Simulation summary

Q: What does r2SCAN meta-GGA give for B at the Σ13 (431)[-111] symmetric tilt grain boundary in bcc Mo (one solute atom per 1.01 nm²) (remark: not checked against measurements)?
A: The bulk-to-free-surface segregation energy of an interstitial solute in Mo, solute left as cleaved (negative ⇒ segregation favoured) is -2.02 eV.